Simulation summary

We ran DFT (PBEsol) on the (10-10) face of CoMn (R-3m, #166) (film thickness 5.6 Å) (remark: doubtful) and found that its vacuum work function is 4.8 eV.